With DFT (r2SCAN), we obtain for tetragonal YIrSbO [P4/nmm] a V/N of 18.4 A^3/atom.